Task: estimate the PBEsol result for Al2BP2As (I-4m2).
Answer: lowest optical phonon at the zone centre (negative if imaginary) 92.32 cm⁻¹

Task: estimate the PET-MAD-S 1.6 (machine-learned potential) result for Ga4BSb5 (I-4).
Answer: lowest optical phonon at the zone centre (negative if imaginary) 78.21 cm⁻¹, mean lattice thermal conductivity at 300 K 29.20 W/(m K), lattice thermal conductivity across the c axis at 300 K 29.86 W/(m K), lattice thermal conductivity along the c axis at 300 K 27.88 W/(m K) and mean lattice thermal conductivity at 300 K with a single isotope of each element 29.65 W/(m K)